Calculated properties

Formula	Space group	Theory	B_0 [GPa]
Ga4AlPAs4	Imm2	MACE-MPA-0 (machine-learned potential)	73
Li6MnCl8	Fm-3m	MACE-MPA-0 (machine-learned potential)	34
GaAl2N3	Cmc21	r2SCAN meta-GGA	206
Y2Sc4AlInN8	Fmmm	MACE-MPA-0 (machine-learned potential)	182